DFT results

gaseous VH(OEt)3⁻, anion of: triethoxohydridovanadium by ωB97M-V//ωB97X-D3(BJ) -> ground-state spin multiplicity (2S + 1) 3
Si(111), with one Cl on each top Si atom, then modified (Cl replaced by F: 7.8 per nm²), recoil ejection of F from the surface, kick along the outward normal to the F atom, which has 1 F-Si bond to the surface and is outermost, 1.15 nm² cell at 0 K by PBEsol on r²SCAN geometries (remark: the same calculation in r2SCAN missed its lab check on differences between elements' cohesive energies) -> energy to remove a neutral F atom to infinity without relaxation 6.10 eV
amorphous In-Ga oxide (In:Ga = 1:2), Ga atom (bonded to 4 O at 1.81 to 1.87 Å), defect-free, quenched sample 7 by HSE06 on r²SCAN geometries (remark: such values missed their lab check; a learned potential made the glass) -> ⁷¹Ga C_Q -15.8 MHz
first transition state in the aqueous cleavage of the Si-C bond of SiF3-CH2OH (a cluster model of a low-k film, as made or after a plasma) by water, 3 further explicit waters, in pure water, associative path; at this point: Si-O forms and H transfer by ωB97M-V/SMD//B3LYP-D4 -> WBI of the Si–C bond to the leaving group 0.77, q_IAO(central Si) 1.95 e, leaving-carbon IAO charge -0.47 e, Wiberg index of the developing Si···O bond 0.23
hexagonal La₂O₃ (P3̄m1), Cr dopant on a La site, charge -2, spin 5/2, about C1 symmetry, nucleus: O with 5 La at 2.42 to 2.80 Å, 3.0 Å from the atom with the most spin by PBEsol on HSE06 geometries (remark: this charge is never the stable one; the ground state is unsure) -> ¹⁷O A_iso -5.03 MHz, anisotropic ¹⁷O hyperfine coupling constant b (A∥ = a + 2b) -1.32 MHz, ¹⁷O nuclear quadrupole coupling e²Qq/h 0.72 MHz, Voronoi spin population of the atom 0.065 electrons
wurtzite GaN (P63mc), Li on Ga's site next to Zn on Ga's site, net spin 1 μB at charge -2 and 0 μB at charge -3 by r²SCAN (remark: the pair isn't bound at some charges; such values missed their lab check) -> ΔE_rel at q = -2, initial geometry q = -3 0.43 eV, Huang–Rhys factor on the q = -2 potential energy surface, starting from the q = -3 structure 10, 1D effective phonon energy ħΩ, charge -2, -2/-3 CCD 34 meV, ΔE_rel at q = -3, initial geometry q = -2 0.57 eV, Huang–Rhys factor on the q = -3 potential energy surface, starting from the q = -2 structure 12, 1D effective phonon energy ħΩ, charge -3, -2/-3 CCD 42 meV
amorphous indium-gallium oxide (3:1 In:Ga), O atom (bonded to 3 In; 2.75 Å from the defect) at an O vacancy holding two H (charge 0; as two H on metals; the missing O was bonded to 4 In; nearest metals In at 2.2 Å, In at 2.2 Å, In at 2.2 Å, In at 2.4 Å and In at 3.7 Å) by r²SCAN (remark: not checked against measurements; a learned potential made the glass; with the core hole its sign may differ) -> O 1s binding energy shift in the initial-state approximation, relative to the O mean in the pristine film -0.32 eV, initial-state O 1s core-level binding energy shift relative to the same atom in the defect-free structure 0.10 eV
reaction Ir(hfac)(CO)2(g) + chd(g) → Ir(s) + 7/6 C6H6(g) + 2 CF3CHO(g) + 2 CO(g), chd: 1,3-cyclohexadiene, hfac: hexafluoroacetylacetonate by ωB97M-V with measured sublimation enthalpies (remark: this method missed its lab check) -> reaction enthalpy ΔH at T = 298 K 0.94 eV
amorphous InGaZnO4 with 6.9 OH per nm², band of the bend of OH bonded to Ga (one mode per cell) at the reacting site before the step O-H* + O-SiMe2(NMe2)* → (O)2SiMe2* + HNMe2 (earlier: SiMe2(NMe2)2 binds at O-H and loses NMe2 as HNMe2), 1.2 nm² cell by rev-vdW-DF2 (remark: such values missed their lab check in r2SCAN+rVV10; one small patch, and a learned potential made the glass) -> harmonic vibrational wavenumber ν̃ 838 cm⁻¹
the reaction NH* + O* → OH* + N* on Pt(111) by RPBE//rev-vdW-DF2 -> activation energy relative to the separately adsorbed reactants 1.51 eV
P42/nmc-phase Hf₀.₅Zr₀.₅O₂ whose cation sites are 12.5% La and whose O sites are 3.12% vacant, the vacancies compensating the dopant, on a (001) polar-phase template at -2% epitaxial strain, in its own energetically favored orientation, one Hf₁₄Zr₁₄La₄O₆₂ quasirandom configuration by r²SCAN (remark: the same calculation in r2SCAN+rVV10 missed its lab check; the tetragonal cell is distorted, and is tetragonal only on average) -> energy difference ΔE w.r.t. the monoclinic (m) film -28.0 meV per formula unit
the reaction AlH(iPr-amd)* → AlH* + iPr-amd* on Al/Cu-terminated θ-CuAl2(101), iPr-amd: N,N'-diisopropylacetamidinate by rev-vdW-DF2 -> TS Al···N distance (bond cleavage) 2.88 Å, magnitude of the imaginary frequency at the transition state in the rigid-slab approximation 68 cm⁻¹, net QTAIM charge on the adsorbate in the transition state -0.45 e, zero-point energy correction to the forward activation energy -0.03 eV
the gas-phase dissociation Ti(vinyl)(NMe2)3⁺ (rearranged) → Ti(vinyl)(NMe2)2⁺ + NMe2 by ωB97M-V//ωB97X-D3(BJ) (remark: not checked against measurements) -> fragmentation energy at 0 K 2.12 eV
C_O point defect close to the interface of amorphous HfO₂ on amorphous InGaZnO₄, within non-crystalline InGaZnO₄, 1.0 Å from interface no. 2 by TASK (remark: one site in one model; one charge is only metastable; the glass itself may hold the carrier; includes a wider rearrangement of the stack; the same calculation in HSE06 missed its lab check) -> defect level (+6/+5) above EV of a-InGaZnO₄ 2.78 eV, defect level (+4/+3) above EV of a-InGaZnO₄ 3.46 eV, defect level (+2/+1) above EV of a-InGaZnO₄ 2.82 eV
orthorhombic TiSi₂ (Fddd), Ag randomly substituted for Ti, Ti-site fraction 9%, overall site fraction 2.9/100 by LDA on PBEsol geometries -> electronic density of states at the Fermi energy, N(EF) 0.34 states/(eV atom)
amorphous indium-zinc oxide (2:1 In:Zn), O atom (bonded to 2 In and 2 Zn; 2.72 Å from the defect) at an O vacancy holding one H (charge -1; as H on metal; the missing O was bonded to 4 In; nearest metals In at 2.0 Å, In at 2.2 Å, In at 2.3 Å, In at 2.6 Å and Zn at 3.5 Å) by LAK on r²SCAN geometries (remark: such values missed their lab check; a learned potential made the glass; it may ionize in a larger cell; metals trap two of the electrons, and in HSE06 such forms are almost never as stable as charge +1) -> C_Q (e²qQ/h) of ¹⁷O 3.65 MHz
monoclinic HfO2 (P21/c), Ca on Hf's site next to interstitial Cu, charge 0, spin 1/2, about C1 symmetry, nucleus: Ca with 7 O at 2.19 to 2.40 Å and 1 Cu at 2.52 Å, part of the defect, 2.52 Å from the atom with the most spin by HSE06 (remark: the isotropic part lacks core polarization) -> smallest-magnitude principal value of the ⁴³Ca hyperfine tensor 1.34 MHz, middle principal ⁴³Ca hyperfine interaction constant by absolute value 1.63 MHz, largest principal ⁴³Ca hyperfine interaction constant by absolute value 1.67 MHz
monoclinic ZrO2 (P21/c), Nb on Zr's site next to a vacancy of O, charge 0, spin 1/2, on the O site with 4 Zr at a mean 2.21 Å, about C1 symmetry, nucleus: O with 1 Nb at 2.17 Å and 3 Zr at 2.19 to 2.22 Å, 2.17 Å from the atom with the most spin by HSE06 -> ¹⁷O A-tensor eigenvalue of smallest magnitude -3.45 MHz, ¹⁷O principal hyperfine coupling constant (middle by magnitude) 3.74 MHz, principal component of A(¹⁷O) with the largest absolute value 6.26 MHz, core-polarization contribution to the ¹⁷O isotropic hyperfine coupling constant 0.47 MHz
ML ZrOI₂ (structure type: NbOI₂), PE phase, fixed FE cell by r²SCAN (remark: not checked against measurements; it has no polar well) -> E_rel (reference: polar structure) 0.0 meV per 8-atom cell
bare Mo(110) slab, C atom (bonded to 2 H, C and P) of intact adsorbed BuPO3H2, at a coverage of 0.65/nm² by r²SCAN ΔSCF on r²SCAN+rVV10 geometries (remark: not checked against measurements; a charge-transfer final state, so the main line may lie higher) -> core-level C 1s binding-energy shift (relative to C bonded to 2 H, C and P in gaseous BuPO3H2, after adding the adsorbate-free surface's work function) -0.12 eV, final-state (screening) part of the C 1s shift (relative to C bonded to 2 H, C and P in gaseous BuPO3H2, after adding the adsorbate-free surface's work function) -1.59 eV
interstitial chlorine in an amorphous HfO₂ stack between TiN(001) electrodes, N = 8.6×10¹³ cm⁻², 2.3 Å from the electrode's outermost plane at interface 1 by GGA-PBEsol (remark: one site in one model; the defect moves or rebonds away from this site) -> change in the electrode's Bader electron count caused by the defect -0.40, Bader partial charge of Cl -0.67 e
bare Cu(100), band of the Mo-O stretch of O bonded to two Cu and Mo (one mode per cell) at the reacting site after the step MoO2Cl2 → MoO2Cl* + Cl*, 1.0 nm² cell by GGA-PBEsol (remark: the product may have lower forms) -> d_avg of the bonds involved in the stretching mode 1.789 Å
aqueous conversion of [Pb(C2H4NO2)2] (distorted seesaw, singlet, ligand bound by 2 amine N and 2 carboxyl O) to [Pb(C2H4NO2)2(H2O)] (square pyramidal, singlet, ligand bound by 2 amine N and 2 carboxyl O), balanced by liquid water; ligand, in any protonation state: glycinate by LC-ωPBE-D3(BJ)/SMD//B3LYP-D4 with no outer waters (remark: not checked against measurements) -> standard Gibbs energy change (ΔG°, 25 °C) 19.1 kJ mol⁻¹
dissociation of adsorbed cyclo[CH(SiCl)CHCHCHCH] into adsorbed cyclo[CH(Si)CHCHCHCH] and adsorbed Cl on the Si-terminated (210) surface of HfSi (cell axes ordered b < c < a) by r²SCAN+rVV10//rev-vdW-DF2 (remark: the same calculation in rev-vdW-DF2 missed its lab check) -> activation energy (Ea) relative to the adsorbed reactant state 0.22 eV